Simulation summary

Q: What does MACE-MPA-0 (machine-learned potential) give for tetragonal Al2Cu3Co (space group P4mm, tetragonal)?
A: The elastic constant C44 is 101.6 GPa and the Poisson's ratio (Hill average) is 0.344.

Task: estimate the r2SCAN+D3(BJ) result for cubic Cd4STe3 (space group P-43m, cubic).
Answer: volume 31.8 Å³ per atom

Q: What does TPSS give for tetragonal Sn4Co8CaSr (space group I422, tetragonal) (remark: doubtful: it includes the strain energy of another functional's geometry)?
A: The formation energy is -0.07 eV per atom.

Q: What does HSE06 give for MoZrTi2O8 (space group P422) (at 3 GPa)?
A: The calculated band gap is 1.78 eV.

Measurements on unstrained Ni0.3333TiS2 (alloy) find a band gap of 0 eV (a metal, no gap).
Task: estimate the PBEsol result for rhombohedral NiTi3S6 (space group R-3, rhombohedral) (+1.6% (0001) biaxial strain).
Answer: calculated band gap 0.00 eV

Q: What does TM give for monoclinic C18H10Cl2O2S2 (space group P2_1/c, monoclinic)?
A: The calculated band gap is 1.24 eV.

Task: estimate the r2SCAN result for monoclinic Ni2Au6Ta (space group C2/m, monoclinic) (at the lattice parameters of TaPt6Ni2).
Answer: mean distance to the nearest neighbour 2.668 Å and mean distance from the Au site to its 12 nearest neighbours 2.746 Å

Task: estimate the r2SCAN+rVV10 result for orthorhombic GaInS3 (space group Cmc2_1, orthorhombic) (+2.4% (010) biaxial strain) (remark: doubtful).
Answer: hole mass (harmonic mean over directions) 0.801 m_e

Task: estimate the LDA result for urea phase IV (CH4N2O) (under an applied pressure of 2 GPa).
Answer: mean electron effective mass 1.74 electron masses

Task: estimate the MACE-MPA-0 (machine-learned potential) result for cubic InPt7 (space group Fm-3m, cubic).
Answer: volume 16.1 Å³ per atom

Q: What does PBEsol give for orthorhombic PdCaSi3 (space group Cmmm, orthorhombic)?
A: The density of states within about 0.2 eV of the Fermi level is 0.326 states/eV per atom.

Task: estimate the PBEsol result for γ′-Co3Nb (under uniaxial strain of +0.8% in the [001] direction).
Answer: density of states within about 0.2 eV of the Fermi level 0.945 states/eV per atom, mean Fermi velocity 2.682 10⁵ m/s, energy relative to the unstrained cell 0.643 meV/atom and uniaxial stress, positive in tension 2.242 GPa

Q: What does HSE06 give for orthorhombic ZnCuRuMg (space group Pmmm, orthorhombic) (+1.2% (001) biaxial strain)?
A: The calculated band gap is 0.00 eV.

Task: estimate the PBEsol result for Ca4PdO6 (space group R-3c).
Answer: mean electron effective mass 1.72 electron masses

Task: estimate the PET-MAD-S 1.6 (machine-learned potential) result for monoclinic Pb2SiGe2 (space group Cm, monoclinic) (under uniaxial strain of +2% in the [100] direction, other dimensions fixed).
Answer: energy relative to the unstrained cell 2.869 meV/atom and uniaxial stress, positive in tension 1.572 GPa

Task: estimate the LDA result for triclinic Cd2PbSnBr4I4 (space group P-1, triclinic) (+2.25% (100) biaxial strain).
Answer: calculated band gap 1.81 eV

Task: estimate the HSE06 result for tetragonal ZnNa2SiSe4 (space group I-4, tetragonal) (under an applied pressure of 2 GPa).
Answer: volume 24.2 Å³ per atom

In the lab, unstrained CdGeAs2 (chalcopyrite, I-42d) shows a density of 5.6 g/cm³ (298 K, crystalline). In the lab, unstrained CdGeAs2 (tetragonal, I-42d) shows a = 5.943, c = 11.217 Å.
Task: estimate the PBEsol result for chalcopyrite CdGeAs2 (space group I-42d) (-0.75% biaxial strain in the (110) plane).
Answer: lattice constant a 5.935 Å, lattice constant c 11.24 Å, density 5.616 g/cm³, mean distance to the nearest neighbour 2.483 Å, shortest distance from As to its first shell of neighbours 2.441 Å and longest distance from As to its first shell of neighbours 2.617 Å

Task: estimate the HLE17 result for ilmenite-type TiNiO3 (under an applied pressure of 12 GPa) (remark: doubtful).
Answer: mean electron effective mass 2.71 electron masses

Q: What does AM05+SOC give for CuAu-type IrNb (-2.4% (100) biaxial strain)?
A: The density of states within about 0.2 eV of the Fermi level is 0.807 states/eV per atom and the mean Fermi velocity is 5.947 10⁵ m/s.

Task: estimate the PBEsol result for orthorhombic Pt3TcO6 (space group Cmmm, orthorhombic).
Answer: lowest optical phonon at the zone centre (negative if imaginary) 132.7 cm⁻¹

Task: estimate the rVV10 result for tetragonal AgPt4Sr2Sb3 (space group P-4m2, tetragonal) (under uniaxial strain of -4.5% in the [001] direction, other dimensions fixed) (remark: doubtful).
Answer: density of states within about 0.2 eV of the Fermi level 0.368 states/eV per atom

Q: What does SevenNet-0 (machine-learned potential) give for InTlCl6 (space group R-3)?
A: The shear modulus (Hill average) is 11.73 GPa, the Young's modulus (Hill average) is 27.08 GPa, the elastic constant C11 is 23.49 GPa, the elastic constant C12 is 0.21 GPa, the elastic constant C13 is 10.37 GPa and the elastic constant C33 is 40.37 GPa.

Task: estimate the LDA result for tetragonal RhNiMnTa (space group I-4m2, tetragonal) (at the lattice parameters of TaMnIrRh).
Answer: density of states within about 0.4 eV of the Fermi level 0.936 states/eV per atom and largest spin moment on one atom 2.613 μB